Nb2TaK3O9 (space group Cm, No. 8) by SevenNet-0 (machine-learned potential) -> bulk modulus K 119 GPa